{"compound": "Cd2BaS3", "space_group": "No. 71", "system": "in the BaSr2S3 lattice", "method": "HSEsol", "lowest ω_opt(Γ) (< 0 if imaginary) [1/cm]": -164.6}
{"compound": "NbPO5", "space_group": "No. 129", "method": "PBEsol", "lowest ω_opt(Γ) (< 0 if imaginary) [1/cm]": 30.36}
{"compound": "cubic CdO2", "space_group": "Pa-3", "method": "PET-MAD-S 1.6 (machine-learned potential)", "lowest ω_opt(Γ) (< 0 if imaginary) [1/cm]": 85.93}
{"compound": "AgPd6Pt", "space_group": "No. 225", "method": "EAM (force field)", "lowest ω_opt(Γ) (< 0 if imaginary) [1/cm]": 79.70}
{"compound": "Al3BP3Sb", "space_group": "No. 156", "method": "HSE06", "lowest ω_opt(Γ) (< 0 if imaginary) [1/cm]": 43.83}
{"compound": "AgPCO", "space_group": "P21/m", "method": "rVV10", "lowest ω_opt(Γ) (< 0 if imaginary) [1/cm]": 16.86}
{"compound": "InLiCs2Cl6", "space_group": "No. 164", "system": "+1.5% uniaxial strain parallel to [1-100]", "method": "HSE06", "lowest ω_opt(Γ) (< 0 if imaginary) [1/cm]": 28.89}
{"compound": "Bi2STeBr2", "space_group": "No. 156", "system": "in the Bi2STeCl2 lattice", "method": "HSE06+D3", "lowest ω_opt(Γ) (< 0 if imaginary) [1/cm]": 20.56}
{"compound": "CuTlTe", "space_group": "No. 129", "method": "rVV10", "lowest ω_opt(Γ) (< 0 if imaginary) [1/cm]": -41.91}
{"compound": "YNiHgSi2", "space_group": "I-4m2", "method": "SevenNet-l3i5 (machine-learned potential)", "lowest ω_opt(Γ) (< 0 if imaginary) [1/cm]": 39.67}
{"compound": "ordered Si0.5Ge0.5O2", "space_group": "No. 1", "system": "at 6 GPa", "method": "HSE06", "lowest ω_opt(Γ) (< 0 if imaginary) [1/cm]": 81.03}
{"compound": "beta-Sn", "space_group": "I41/amd", "system": "+1% uniaxial strain along [001]", "method": "PET-MAD-S 1.6 (machine-learned potential)", "lowest ω_opt(Γ) (< 0 if imaginary) [1/cm]": 39.73}
{"compound": "MoTa2CB2", "space_group": "No. 6", "method": "MACE-MPA-0 (machine-learned potential)", "lowest ω_opt(Γ) (< 0 if imaginary) [1/cm]": 85.58}
{"compound": "In6PSb5", "space_group": "Pmm2", "method": "PBEsol", "lowest ω_opt(Γ) (< 0 if imaginary) [1/cm]": 31.94, "average lattice thermal conductivity at 300 K [W m-1 K-1]": 7.241, "average lattice thermal conductivity of the isotopically pure crystal at 300 K [W m-1 K-1]": 7.262}
{"compound": "Nb3Rh", "space_group": "Pm-3n", "system": "+1.5% biaxial strain in the (001) plane, other dimensions held", "method": "r²SCAN", "lowest ω_opt(Γ) (< 0 if imaginary) [1/cm]": 102.3}
{"compound": "NiGe", "space_group": "No. 194", "method": "HSE06", "lowest ω_opt(Γ) (< 0 if imaginary) [1/cm]": 172.9}
{"compound": "CaP2O6", "space_group": "No. 12", "method": "r²SCAN", "lowest ω_opt(Γ) (< 0 if imaginary) [1/cm]": -495.6, "one-third of the trace of the high-frequency dielectric tensor": 2.631, "orientationally averaged refractive index in the long-wavelength limit": 1.622, "measured": "CaP2O6 (amorphous): refractive index 1.542 (at 589 nm)"}
{"compound": "CuIrW", "space_group": "No. 129", "method": "PBEsol", "lowest ω_opt(Γ) (< 0 if imaginary) [1/cm]": 61.11, "basal-plane resistivity due to electron-phonon scattering at 300 K [μΩ·cm]": 11.60, "c-axis resistivity due to electron-phonon scattering at 300 K [μΩ·cm]": 29.62, "electron-phonon coupling constant λ": 0.423, "mean free path of electrons at 300 K [nm]": 5.751}
{"compound": "Fe2BaPAs", "space_group": "No. 107", "system": "-0.75% uniaxial strain parallel to [100]", "method": "PBEsol", "lowest ω_opt(Γ) (< 0 if imaginary) [1/cm]": 101.0}
{"compound": "Mg8SeSTe6", "space_group": "No. 6", "system": "-2% uniaxial strain parallel to [010]", "method": "PET-MAD-S 1.6+D3(BJ) (machine-learned potential)", "lowest ω_opt(Γ) (< 0 if imaginary) [1/cm]": 40.63}
{"compound": "alpha-ThSi2-type LaSi2", "space_group": "No. 141", "method": "PBEsol", "lowest ω_opt(Γ) (< 0 if imaginary) [1/cm]": 112.8}
{"compound": "CaMg2Hg2", "space_group": "I4/mmm", "system": "on the lattice of CaMg2Au2", "method": "r²SCAN", "lowest ω_opt(Γ) (< 0 if imaginary) [1/cm]": 59.35}
{"compound": "Al3VMn2", "space_group": "No. 123", "method": "r²SCAN", "lowest ω_opt(Γ) (< 0 if imaginary) [1/cm]": 136.7}
{"compound": "Al4In3P4As3", "space_group": "No. 160", "system": "at 1 GPa", "method": "PET-OMat-S (machine-learned potential)", "lowest ω_opt(Γ) (< 0 if imaginary) [1/cm]": 32.34}